r²SCAN run on Sn3Pt2 in P6_3/mmc, No. 194, scandium dopant on a platinum site (Sc_Pt), 8.33% Sc substitution (remark: doubtful: differences from other cells or methods may come from unequal k-meshes, smearings or other settings) finished: average DOS within approximately ±0.4 eV of the Fermi level = 0.348 states/eV per atom
GGA-PBEsol run on wurtzite GaP in P63mc, Br substituting for P, 1 in 18 finished: ΔE_sub = 2.0 eV
HSE06 run on Mn3SiC in I4/mcm finished: magnetic moment = 1.7 μB per atom
HSE06 run on GaCuZr in P-6m2, No. 187, scandium dopant on a zirconium site (Sc_Zr) (site 1 of 2), site fraction 1/12 finished: ΔE_sub = 0.0 eV
LDA run on PbK2Ge2Se4 in C2/m, No. 12 (remark: doubtful: it includes the strain energy of another functional's geometry) finished: heat of formation = -0.6 eV atom⁻¹
r²SCAN+SOC run on Zr6N6TeS2 in P-31m, No. 162 finished: heat of formation = -1.8 eV atom⁻¹
vdW-DF-cx run on GaTi3N in R-3m, No. 166 finished: average DOS within approximately ±0.4 eV of the Fermi level = 1.043 states/eV per atom
HSE06 run on LiSr4Fe3O12 in Im-3m, neutral O interstitial, 40-atom cell finished: average DOS within approximately ±0.4 eV of the Fermi level = 0.107 states/eV per atom, spin polarisation near the Fermi level = 20.59 %, highest spin moment of any atom = 3.173 Bohr magnetons
PBEsol+DMFT run on CrBaS2 (001) in P4/nmm, No. 129, t_film = 9.0 Å finished: largest screened d-shell local moment in the paramagnetic phase = 3.794 Bohr magnetons, maximum instantaneous local moment of a d shell = 3.940 Bohr magnetons
GGA-PBEsol run on Y3Cu4SiGe3 in Imm2 finished: heat of formation = -0.7 eV atom⁻¹
N12-SX run on BeNaP in P4/nmm, No. 129 finished: computed direct band gap = 2.159 eV
r²SCAN run on CuIr3 in P4/mmm, No. 123, neutral missing copper atom (v_Cu), 32-atom host supercell finished: average outward displacement of the defect's nearest neighbors = -0.026 Å, largest atomic shift in the host crystal = 0.034 Å
HSE06 run on BaSiF6 (001) in Fm-3m, No. 225, t_film = 12.8 Å finished: computed direct band gap = 8.405 eV
HSE03 run on Nb3Ge2 in P4/mbm, No. 127 finished: average DOS within approximately ±0.2 eV of the Fermi level = 0.493 states/eV per atom
GAM run on CuPt2Co2 (010) in Imm2, No. 44, t_film = 3.6 Å finished: magnetic moment = 1.0 μB per atom
GGA-PBEsol run on Al2BP2As in P3m1, No. 156, silicon dopant on an arsenic site (Si_As) (next to 4 Al), site fraction 1/8 finished: ΔE_sub = 1.5 eV